DFT results

## Cd3Te2S (space group P3m1, #156)
r2SCAN+rVV10 results
E_form: -0.56 eV atom⁻¹